Calculations on orthorhombic Li8SnPbO8 (space group Amm2) (lattice fixed to that of Li8SnGeO8) with LDA+U yield a hole mass (harmonic mean over directions) of 1.148 m_e. With MN12-SX, we obtain for rhombohedral P (space group R-3m) a hole mass (harmonic mean over directions) of 1.513 m_e. In experiments on P (black phosphorus, Cmce), the hole mass is 0.427 m_e (single crystal, cyclotron mass, field perpendicular to ab plane, 1.3-3.2 meV, cyclotron resonance). With GGA-PBEsol, we obtain for rhombohedral Y3ScO6 (space group R3) ([0001] axis strained uniaxially by -0.8%) (remark: doubtful) a hole mass (harmonic mean over directions) of 2.702 m_e. With r2SCAN+rVV10, we obtain for monoclinic HfSn2PtSe8 (space group P2/m) (remark: doubtful) a hole mass (harmonic mean over directions) of 0.483 m_e. With rev-vdW-DF2, we obtain for monoclinic SnGeS2Se2 (space group Cm) (biaxially strained by +1% in the (100) plane) a hole mass (harmonic mean over directions) of 0.724 m_e, an energy relative to the unstrained cell of 1.803 meV/atom and a mean in-plane stress, positive in tension of 1.289 GPa. Calculations on Cu2GaAlTe2Se2 (space group C2) with r²SCAN yield a hole mass (harmonic mean over directions) of 0.263 m_e. With rMGGAC, we obtain for GaSeTe (space group P1) a hole mass (harmonic mean over directions) of 0.316 m_e. Calculations on CdMgO2 (space group I-42d) with SCAN yield a hole mass (harmonic mean over directions) of 0.993 m_e.